Simulation summary

| formula | symmetry | case | functional | theoretical minimum direct band gap [eV] |
|---|---|---|---|---|
| Al₃P₂Sb | #8 | - | hybrid DFT (HSE06) | 1.489 |
| InRb₂CsBr₃Cl | #6 | ε_biax = +1.6% in the (001) plane | hybrid DFT (HSE06) | 4.206 |
| ordered GaP₀.₂₅As₀.₅Sb₀.₂₅ | #38 | - | PBE0 | 1.147 |
| cadmium carbodiimide (CdCN₂) | #166 | [0001]–[11-20] shear strain: +1.5% | DFT (PBEsol) | 2.360 |